{"compound": "InCl3 adsorbed on bare Si(100), with buckled dimers (p(2×2))", "system": "coverage 0.85 per nm², intact", "method": "rev-vdW-DF2//r²SCAN+rVV10", "remark": "the same calculation in r2SCAN+rVV10 missed its lab check; partly dissociated, with a bond stretched by over 18%; counts from the monomer, though the vapour can be largely dimers; at best metastable, as a reacted form is lower in r2SCAN+rVV10", "adsorption energy (negative if bound) [eV]": -3.30}
{"compound": "tBuCOOH adsorbed on α-cristobalite SiO2(101) with 2.4 OSiMe3 and 2.4 OH per nm²", "system": "coverage 0.61 per nm², intact", "method": "r²SCAN+rVV10", "remark": "not checked against measurements; one of several forms of this termination; at best metastable, as a reacted form is lower in r2SCAN+rVV10", "adsorption energy (negative if bound) [eV]": -0.73}